According to DFT (r2SCAN), a (110) slab of Cu₆ZnO₈ [No. 225] has a work function of 5.6 eV.
At the DFT (r2SCAN) level, PbBiCrO₄ [No. 84] shows a density of 8.04 g/cm³, an energy above competing phases of 7 meV/atom and a cohesive energy of 4.53 eV/atom.
According to r²SCAN+rVV10, CsHf6Te2 [Cmce] has a formation energy of -0.5 eV per atom.
According to DFT (r2SCAN), a (013) slab of Pd₂RhTe₃ [No. 62] has a work function of 4.9 eV.
At the DFT (r2SCAN) level, Ni₂CuZn [No. 51] shows a bulk modulus of 179 GPa.
At the DFT (r2SCAN) level, TiCrC₂ [No. 166] shows a calculated band gap of 0.0 eV.
According to the study of a defect (r²SCAN, against HSE06's band edges), interstitial H in α-Cs2MoO4 [Pnma] has a defect's formation energy in mid-gap, under the growth that favours it of 0.62 eV.
At the r²SCAN+rVV10 level, a (001) slab of strontium peroxide (SrO₂) [No. 139] shows an ionization potential of 5.1 eV.
According to derived from HSE06, and from the study of self-trapping (r²SCAN, with the carrier's self-interaction removed), with any spin-orbit correction, calcium orthotellurate (Ca₃TeO₆) [No. 148] has a calculated band gap, with any spin-orbit shift, less the depth of the self-trapped electron's level of 2.77 eV.
At the DFT (r2SCAN) level, a (22-1) slab of LaMoN₃ [No. 15] shows a surface energy of 1.1 J/m².
At the DFT (r2SCAN) level, CdSnS₂ [No. 166] shows an electronic permittivity by r2SCAN of 13.32.
At the DFT (r2SCAN) level, Ac₅Ni₆Rh₄B₁₀C₅ [No. 119] shows a volume of 13 Å³ per atom.